BLYP+D3 gives BaSeAs2O8 (C2/m) an E_f of -1.30 eV atom⁻¹.

r2SCAN meta-GGA gives the (100) surface of HfPtPd2 (I4/mmm) (4.0 Å film) a density of electronic states g(E) within roughly 0.2 eV on either side of the Fermi level of 0.387 states/eV per atom.

DFT (PBEsol) gives the neutral O vacancy (site 2 of 2) in Cs4O5At (I4) (30-site supercell, all Δμ = 0 relative to the elemental phases) a ΔEf of 0.47 eV.

r2SCAN meta-GGA predicts that a (110)-oriented In2SbSe surface (P4/mmm) (t_film = 11.9 Å) has an E_vac − EF of 4.41 eV.

DFT (PBEsol) predicts that substitutional Ge on the N site in LiBeN (P2_1/c) (site fraction 1/16) has a total spin magnetic moment of the cell of 1 Bohr magnetons and a max. atomic spin moment ms of 0.162 Bohr magnetons.

r2SCAN meta-GGA predicts that substitutional Ru on the Rh site in RhIn2 (P4/mmm) (site fraction 1/8) has a density of electronic states g(E) within roughly 0.4 eV on either side of the Fermi level of 0.455 states/eV per atom.

r2SCAN meta-GGA predicts that Sr4AuGa (P4/mmm) (remark: doubtful: it includes the strain energy of another functional's geometry) has an E_f of -0.42 eV atom⁻¹.

r2SCAN meta-GGA gives substitutional W on the Hf site in Hf6Zr2N (Fm-3m) (site fraction 1/24) a substitution energy E_sub of 1.33 eV.

optPBE-vdW predicts that CaCo2Si2N (I4/mmm) has a density of electronic states g(E) within roughly 0.4 eV on either side of the Fermi level of 0.473 states/eV per atom.

DFT (PBEsol) predicts that substitutional Sn on the As site (site 2 of 2) in Sc8As3Se4 (C2/m) (site fraction 1/6) has a substitution energy E_sub of 2.07 eV.

DFT (PBEsol) gives a (110)-oriented RhNi4 surface (I4/m) (t_film = 7.9 Å) a magnetic moment per atom of 0.71 μ_B/atom.

r2SCAN+rVV10 gives substitutional Sn on the Ta site in TaNi6Zn (P4/mmm) (site fraction 1/4) (remark: doubtful: it includes the strain energy of another functional's geometry) a substitution energy E_sub of 1.18 eV.

r2SCAN meta-GGA gives a (010)-oriented SbAlTe3 surface (P2_1/m) (t_film = 8.1 Å) an average distance from each atom to its closest neighbor of 2.676 Å, a slab thickness d between the centres of the outermost atoms of 6.625 Å and a shortest interatomic distance of 2.563 Å.

PBEsol+D3(BJ) predicts that a (11-20)-oriented MgZn4S4Te surface (R3m) (t_film = 5.9 Å) has a surface energy of 0.76 J m-2.

PET-OMAD-S (machine-learned potential) predicts that the (100) surface of Nb3WMo6 (P21/m) (15.0 Å film) has a surface energy of 3.12 J m-2.

SCAN+rVV10 gives a (100)-oriented Ti2Co surface (I4/mcm) (t_film = 11.6 Å) (remark: doubtful: it includes the strain energy of another functional's geometry) a surface energy of 2.64 J m-2.